* cubic Pr21Fe8C12Bi7 (space group Fm-3m): DFT-r2SCAN interband ε2 (3 eV) 13, interband ε2 (5 eV) 9.7
* tetragonal Sc2CuAg (space group P4/mmm): DFT-r2SCAN interband ε2 (0.5 eV) 93, interband ε2 (0.75 eV) 32, interband ε2 (1 eV) 12, interband ε2 (1.25 eV) 8.9, interband ε2 (1.5 eV) 7.5, interband ε2 (2 eV) 6.9